DFT results

[r2SCAN+rVV10 shifted to the HSE06 gap] C6H16Cl2N4O10 (No. 14): static refractive index n(0) = 1.61, clamped-ion dielectric permittivity ε(∞) = 2.58, refractive index at 589 nm = 1.62, birefringence Δn at long wavelengths = 0.067, birefringence value (Δn) at λ = 589 nm = 0.072, νd = 61
[r2SCAN+U+rVV10] Sn2VBr6 (P21/c): energy above the ground-state hull = 9 meV per atom, mass per unit volume = 4.73 g/cm^3, heat of formation with spin-orbit effects included = -0.940 eV per atom
[HSE] KNi2S2 (No. 139): computed bandgap Eg for a single spin orientation = 3.18 eV
[r2SCAN+rVV10] BaTl2Sb (No. 99): Fermi-level DOS projected onto Ba 5d orbitals (per eV per Ba atom) = 0.31, Fermi-level DOS projected onto Tl 6s orbitals (per eV per Tl atom) = 0.026, Fermi-level DOS projected onto Tl 6p orbitals (per eV per Tl atom) = 0.25, Fermi-level DOS projected onto Sb 5s orbitals (per eV per Sb atom) = 0.005, Fermi-level DOS projected onto Sb 5p orbitals (per eV per Sb atom) = 0.12
[r²SCAN] KZn2(BO3)Cl2 (No. 155): Zn quadrupolar coupling magnitude = 1.50 MHz, highest ν_NQR(Zn) = 0.449 MHz, electric field gradient Vzz at B = 2.57 ×10²¹ V/m², boron electric field gradient (EFG) asymmetry parameter = 0.00, B quadrupolar coupling magnitude = 2.52 MHz, highest ν_NQR(B) = 1.26 MHz
[r2SCAN+rVV10] RuRhSb6 (No. 12): volume = 25 A^3/atom
[r²SCAN] Ba3Sn2Ge2 (No. 71): electric field gradient Vzz at Sn = -19.9 ×10²¹ V/m², tin electric field gradient (EFG) asymmetry parameter = 0.43, electric field gradient Vzz at Ge = -10.8 ×10²¹ V/m², germanium electric field gradient (EFG) asymmetry parameter = 0.05, Ge quadrupolar coupling magnitude = 51.4 MHz, highest ν_NQR(Ge) = 8.57 MHz
[r²SCAN] LaPd4Ga2Al (R-3m): interband part of Im ε(ω) at a photon energy of 3 eV = 6.7, interband part of Im ε(ω) at a photon energy of 5 eV = 6.1